DFT results

Si(110)–H (one H per top Si atom) modified by 6.4 nm⁻² of added H, recoil ejection of SiH3 from the surface, T = 0 K, supercell area 1.25 nm², one trajectory following a 5.11 eV outward normal recoil of the whole SiH3 species, with its Si atom 1.36 Å deeper than the topmost atom and 1 Si–Si bond to the surface | r2SCAN molecular dynamics | peak restoring force on the SiH3 group 2.01 eV/Å | SiH3 displacement along the outward normal at peak force 1.04 Å | ejection angle from the surface normal as the SiH3 clears the surface 37 ° | E_∥ of SiH3 as it clears the surface 0.31 eV | rotation-vibration kinetic energy of the SiH3 fragment as it breaks free of the surface 0.00 eV | lattice kinetic energy as the departing SiH3 clears the slab 0.36 eV